Q: What does MS-PBEl give for a lead substitutional on indium (6-fold site) in intermetallic Ni2Ag2In5Bi (P3m1) (1 in 15) (remark: doubtful: it includes the strain energy of another functional's geometry)?
A: The substitution energy E_sub is 0.58 eV.

Q: What does MACE-MPA-0 (machine-learned potential) give for Se substituting for O (4-fold site) in Ba4Ta2O9 (P63/m) (1 in 18)?
A: The substitution energy E_sub is 2.72 eV.

Task: estimate the GGA-PBEsol result for a tin substitutional on nickel in CrB-type nickel monoboride (1 in 12).
Answer: substitution energy E_sub 5.28 eV

Task: estimate the GGA-PBEsol result for an antimony substitutional on silicon in hafnium silicide Hf5Si3 (P63/mcm) (1 in 12).
Answer: substitution energy E_sub 0.94 eV